scheelite-type CaMoO4, (001)-oriented surface, 11.3 Å thick by DFT (LDA) → electron affinity χ 4.48 eV
hexagonal KCrO2 (P63/mmc), (11-20)-oriented surface, 7.6 Å thick by DFT-r2SCAN (remark: not the ground state) → electron affinity χ 0.93 eV
rhombohedral Ga4BP5 (R3m), (11-20)-oriented surface, 7.4 Å thick by optB86b-vdW → electron affinity χ 4.42 eV
rhombohedral Cs5CuSb2 (R-3m), (11-20)-oriented surface, 15.9 Å thick by HSE03 → electron affinity χ 1.65 eV
trigonal Mg2Al2Se3Te2 (P-3m1), 2D sheet, layer number N = 1 by GAM → electron affinity χ 2.86 eV
orthorhombic MgNb2S4 (Pnnm), (001)-oriented surface, 6.7 Å thick by DFT-r2SCAN → electron affinity χ 4.04 eV
tetragonal GaAs (P42/mnm), (100)-oriented surface, 17.3 Å thick by DFT-HSE06 → electron affinity χ 3.82 eV [lab value: GaAs (F-43m): electron affinity 4 eV (single crystal, (100) face, photoemission yield spectroscopy)]
tetragonal Ra2GeO4 (I4/mmm), (001)-oriented surface, 20.0 Å thick by r²SCAN+D3(BJ) → electron affinity χ 0.55 eV
Li2SeI6 (R-3), sheet, 2 layers by HISS+SOC → electron affinity χ 4.52 eV
trigonal Ca2SnTe3 (P-3m1), (11-20)-oriented surface, 6.7 Å thick by HISS → electron affinity χ 3.61 eV
tetragonal SrBe2N2 (I4/mcm), (101)-oriented surface, 8.9 Å thick by r²SCAN+rVV10 → electron affinity χ 1.84 eV
orthorhombic ordered InAs0.8Sb0.2 (Imm2), (100)-oriented surface, 8.7 Å thick by optB86b-vdW → electron affinity χ 4.19 eV